Simulation summary

When Sc-doped orthorhombic Pbcn Hf<sub>0.5</sub>Zr<sub>0.5</sub>O<sub>2</sub> with 6.25% of cation sites doped and charge-compensating O vacancies on 1.56% of O sites (Hf<sub>15</sub>Zr<sub>15</sub>Sc<sub>2</sub>O<sub>63</sub> SQS supercell, one configuration, matched to the polar phase's (001) plane at -2% biaxial strain, own lowest-energy orientation) is calculated with HSE06 on r2SCAN+rVV10 geometries (remark: not checked against measurements), the relative energy with respect to the ferroelectric Pca2_1 film is 8.5 meV per formula unit.
When P21/c-HfO<sub>2</sub> (lattice-matched to the polar phase's (001) plane under -1% biaxial strain, in its own preferred orientation by energy) is calculated with r2SCAN+rVV10 (remark: not checked against measurements), the relative energy with respect to the ferroelectric Pca2_1 film is -36.7 meV per formula unit.
When polar orthorhombic (Pca21) Hf0.5Zr0.5O2 with Al on 6.25% of the cation sites and compensating vacancies on 1.56% of the O sites (clamped to the polar phase's (001) plane at -1% biaxial strain, in its own lowest orientation, one quasi-random Hf15Zr15Al2O63 cell) is calculated with DFT-r2SCAN (remark: not checked against measurements), the relative energy with respect to the ferroelectric Pca2_1 film is 0.0 meV per formula unit.
We ran DFT-r2SCAN on Sc-substituted Pbca ZrO<sub>2</sub> (antipolar orthorhombic), Sc/(all cations) = 6.25%, compensating O vacancy site fraction = 1.56% (Zr<sub>30</sub>Sc<sub>2</sub>O<sub>63</sub> SQS supercell, one configuration, matched to the polar phase's (001) plane at +3% biaxial strain, own lowest-energy orientation) (remark: not checked against measurements) and found that its relative energy with respect to the ferroelectric Pca2_1 film is -15.0 meV per formula unit.